DFT results

Crystal & Symmetry & System & Theory & Remark & Surface formation energy [J m-2] \\
\hline
(100) ScAgSe₂ surface & #19 & 9.9-Å-thick slab & hybrid DFT (HSE06) & - & 0.51 \\
(112̄0) Hf₄InC₂As surface & #187 & 6.7-Å-thick slab & r2SCAN+SOC & doubtful: it includes the strain energy of another functional's geometry & 2.18 \\